compound	symmetry	theory	result	experimental value
Cs5KAsI3	C2/m	r²SCAN+rVV10	calculated bandgap energy 0.54 eV	-
tetragonal CrRu$_{4}$Ga$_{3}$	I4/mmm	r2SCAN	bulk modulus B$_{0}$ 221 GPa	-
monoclinic TiO	-	r²SCAN+U	formation energy from the elements -2.60 eV per atom	formation enthalpy -542.7 kJ/mol (monoclinic, 298 K)
triclinic ScCrTaO$_{7}$	P1	r²SCAN+rVV10	formation energy from the elements -2.78 eV per atom	-